First-principles data

## zinc-blende Ge0.5Si0.5 (F-43m, no. 216), substitutional Na on the Si site (NaSi), ordered model, neutral, 1 unpaired electron
r²SCAN results
remark: rough, as its spin state depends on the k-points
displacement of Na from the lattice site: 0.48 Å